Calculated properties

Within MACE-MPA-0 (machine-learned potential), Sc2S3 in Pbcn, orthorhombic is found to have a lowest optical phonon frequency at Γ (imaginary shown as negative) of 43.07 cm⁻¹.